DFT results

Crystal	Symmetry	Case	Functional	Density of states N(E) averaged over approximately EF ± 0.4 eV [states/eV per atom]
Ba4CaNb3O12	Im-3m	Ta substituting for Nb, 1 in 6	r²SCAN-L	0.277
Ba3Bi4O12	Im-3	neutral Bi monovacancy, 38-atom supercell	PBEsol	0.622